1. B hopping along Si²⁺-O-Si⁴⁺ at a Si(001)/SiO2 interface, model A (across 27: Si-O-Si 161°) with charge +1: HSE06 hybrid DFT formation energy (references: atom in bulk crystalline Si, host with the same charge) 1.31 eV, activation barrier E$_{a}$ for the diffusion jump 2.02 eV